Computed values

1. Li2PaUN4 in I-4m2: r2SCAN shifted to the HSE06 gap calculated absorption edge offset above Eg 0.35 eV, direct absorption onset at α = 10 μm⁻¹ 2.56 eV, absorption coefficient at 589 nm from direct transitions 0.00 per μm, theoretical maximum power conversion efficiency of a 0.5 μm thick solar cell from direct absorption 9.7 %
2. La6Rh20P13 in P-3: r2SCAN N(EF) 0.65 per eV per atom